First-principles data

RPBE run on diffusion of the interstitial F along the Σ3 (112)[1-10] symmetric tilt grain boundary in L12 Al3Sc (remark: not checked against measurements) finished: energy of the defect at the boundary minus that of the same defect in bulk Al3Sc = -0.99 eV